Within DFT (r2SCAN), FeIr8 (space group I4/mmm) is found to have a cell parameter a of 8.118 Å, a unit-cell parameter c of 3.827 Å, a ρ of 20.99 g/cm^3, an average nearest-neighbor distance of 2.694 Å and a shortest nearest-neighbor distance of 2.689 Å.